First-principles data

## magnetite (Fe3O4) (space group Fd-3m), +1.5% shear strain between [110] and [001]
r2SCAN results
remark: doubtful: the cells may differ in a second way, such as a distortion that only some of them made, so their differences needn't come from the stated change
stress in shear: -0.234 GPa

## LiNb13O33 (space group C2/m), +2.25% shear strain between [100] and [010]
r2SCAN results
stress in shear: 0.411 GPa

## AlRu7 (space group Fm-3m), +4.5% shear, axes [110] and [001]
N12 results
stress in shear: 7.964 GPa